With vdW-DF-cx, we obtain for monoclinic lanthanum orthotantalate (C2/c) an E_f of -3.47 eV/atom.
With vdW-DF-cx, we obtain for triclinic Be2GeSiAs2P2 (P1) (remark: doubtful: it includes the strain energy of another functional's geometry) an E_f of -0.26 eV/atom.
Calculations on CdHg3S2Se2 (Amm2) with r2SCAN yield an E_f of -0.35 eV/atom.
With HSE06, we obtain for monoclinic FrAgSnCl2F4 (C2) an E_f of -2.03 eV/atom.
Calculations on monoclinic Sr2CaPbSe4 (P2/m) with HSE06 yield an E_f of -1.82 eV/atom.
Calculations on tetragonal AgCu9 (P4/m) with SOGGA (remark: doubtful: it includes the strain energy of another functional's geometry) yield an E_f of 0.04 eV/atom.
Calculations on La3NiIr2Zn3 (P-62m) with PET-OMat-S (machine-learned potential) yield an E_f of -0.58 eV/atom.
Calculations on orthorhombic Y2ScN3 (Immm) with PBEsol yield an E_f of -1.87 eV/atom.
Calculations on orthorhombic BiSb3SeTe5 (Imm2) with OFR2 (remark: doubtful: it includes the strain energy of another functional's geometry) yield an E_f of -0.01 eV/atom.
Calculations on a sheet of MgBi2Te4 (R-3m) (1 layer) with r²SCAN+rVV10 yield an E_f of -0.43 eV/atom.
With r2SCAN, we obtain for monoclinic Sc4CN (C2/m) an E_f of -1.06 eV/atom.
With MS2, we obtain for tetragonal RbSn2Br5 (I4/mcm) (remark: doubtful: it includes the strain energy of another functional's geometry) an E_f of -1.14 eV/atom.
Calculations on orthorhombic SbVO4 (Cmc2_1) with r2SCAN yield an E_f of -2.04 eV/atom.
Calculations on Sc3Ga4Ge2 (P-62m) with PET-MAD-S 1.6 (machine-learned potential) yield an E_f of -0.56 eV/atom.
With WC, we obtain for Ge5Si (P21/m) (remark: doubtful: it includes the strain energy of another functional's geometry) an E_f of 0.01 eV/atom.
With r2SCAN, we obtain for tetragonal Ca8AuBi5 (I-4) an E_f of -1.02 eV/atom.
With r²SCAN+SOC, we obtain for TiPd4Al3 (R-3m) (remark: doubtful: it includes the strain energy of another functional's geometry) an E_f of -0.82 eV/atom.
With r²SCAN+rVV10, we obtain for tetragonal TaNi (P4/nmm) an E_f of -0.24 eV/atom.
Calculations on orthorhombic Ta2V3Re6Si (Amm2) with r2SCAN yield an E_f of -0.39 eV/atom.
Calculations on orthorhombic LaPdGa2Si (Imm2) with HSE06 (remark: doubtful: it includes the strain energy of another functional's geometry) yield an E_f of -0.85 eV/atom.
Calculations on monoclinic Al3Ga3PAs2Sb3 (Cm) with HSE06 yield an E_f of -0.37 eV/atom.
Calculations on monoclinic TiVS3 (P2_1/m) with MACE-MPA-0 (machine-learned potential) yield an E_f of -1.21 eV/atom.
Calculations on monoclinic W3Se5Te (Cm) with rev-vdW-DF2 yield an E_f of -0.46 eV/atom.
Calculations on monoclinic AuAgSn2 (P2_1/m) with vdW-DF3-opt2 (remark: doubtful: it includes the strain energy of another functional's geometry) yield an E_f of -0.06 eV/atom.
With HSE06, we obtain for BaIn3Bi (I4mm) (remark: doubtful: it includes the strain energy of another functional's geometry) an E_f of -0.38 eV/atom.
Calculations on monoclinic InGa4AsSb4 (Cm) with r2SCAN yield an E_f of -0.25 eV/atom.
With HSE06, we obtain for YPd3Au4 (Immm) (remark: doubtful: it includes the strain energy of another functional's geometry) an E_f of -0.56 eV/atom.
Calculations on Pd3Au3InSb (Pm) with HSE06 yield an E_f of -0.36 eV/atom.
With HSE06+D3(BJ), we obtain for a nanosheet of monoclinic Mo3VSe7Te (Cm) (1L) (remark: doubtful: it includes the strain energy of another functional's geometry) an E_f of -0.49 eV/atom.
Calculations on rhombohedral Hf2NbMoC4 (R3m) with r²SCAN+D3(BJ)+SOC (remark: doubtful: it includes the strain energy of another functional's geometry) yield an E_f of -0.74 eV/atom.
With LDA, we obtain for Mn3Si2 (R-3m) (remark: doubtful: it includes the strain energy of another functional's geometry) an E_f of -0.11 eV/atom.
Calculations on trigonal Nb4Ga2BC (P-31m) with PBEsol yield an E_f of -0.59 eV/atom.